First-principles data

1. borosilicate glass with four B to 15 Si (modelled as Si30B8O72), one triplet O2 molecule, at one cell's bottleneck, in a ring of 8 Si and 8 O atoms, centred 1.98 Å from the nearest atom of the undisturbed glass, closest contact O to B 2.60 Å, at the transition state: r²SCAN+rVV10 (remark: the glass is a bond-switching model; the search can miss sites where the gas takes an electron or reacts) overall charge on the molecule by Bader partitioning -0.03 e, on-molecule spin as a fraction of the free-molecule spin (S/S_free) 0.98, length of the intramolecular bond (r_intra) 1.224 angstrom, maximum displacement magnitude among the glass matrix atoms 0.61 angstrom, glass-network distortion energy ΔE_dist 0.34 eV
2. amorphous HfO2, one triplet O2 molecule, at one cell's bottleneck, centred 1.52 Å from the nearest atom of the undisturbed glass, closest contact O to O 2.11 Å, at the transition state: r²SCAN+rVV10 (remark: a learned potential made the glass; bonds of the glass change; the search can miss sites where the gas takes an electron or reacts; for the intact gas, which may also react with the glass; the gas only turns or shifts at the saddle; the gas is partly an ion, which semilocal DFT favours; some of the gas's spin passes to the glass; a lower path may be missing) overall charge on the molecule by Bader partitioning -0.66 e, on-molecule spin as a fraction of the free-molecule spin (S/S_free) 0.59, length of the intramolecular bond (r_intra) 1.334 angstrom, maximum displacement magnitude among the glass matrix atoms 0.91 angstrom, glass-network distortion energy ΔE_dist 3.11 eV